DFT results

Calculations on wurtzite ZnO in which Na replaces 4.17% of the cations and 2.08% of the O sites are left vacant for charge compensation (stress-free, one quasi-random Zn46Na2O47 cell) with r2SCAN+rVV10 yield a mean Born effective charge of Zn (perpendicular to c) of 2.07 e, a mean Born effective charge of Zn (along c) of 2.10 e, a mean Born effective charge of Na (perpendicular to c) of 1.04 e, a mean Born effective charge of Na (along c) of 1.10 e, a mean Born effective charge of O (perpendicular to c) of -2.07 e and a mean Born effective charge of O (along c) of -2.10 e.
Calculations on the reaction star-C4* → CCC* + C* on Si-terminated TaSi2(10-12) (star-C4: three bare carbon atoms around a fourth) with harmonic transition-state theory on r2SCAN+rVV10//rev-vdW-DF2 (remark: the same calculation in rev-vdW-DF2 missed its lab check on barriers; the surface itself rearranges; a lower minimum than the products' lies just after the saddle) yield a log10 of the backward rate constant in s⁻¹ (300 °C, per site at unit coverages) of 7.1.
With LAK, we obtain for YPt2Si2 (I4/mmm) (r2SCAN structure) a mean Fermi velocity of 6.21 ×10⁵ m/s.
Calculations on the reaction [C6H5N]H* + Ru(EtCp)2 → [C6H5N]Ru(EtCp)* + EtCpH (Ru(EtCp)2 = bis(ethylcyclopentadienyl)ruthenium) at a full inhibitor layer of aniline (bound by aniline + OH* → C6H6N* + H2O; 4.2 per nm²), less one molecule per cell, on OH-terminated amorphous HfO₂ (6.7 OH nm⁻²) (1.19 nm² cell, gas at 10 Pa) with transition-state theory on HSE06-D3(BJ)//r2SCAN+rVV10 (remark: not checked against measurements; one patch of a glass that a learned potential made; with estimated vibrations) yield a log10 of the rate constant of the reaction from the adsorbed state in s⁻¹ (250 °C) of -16.6.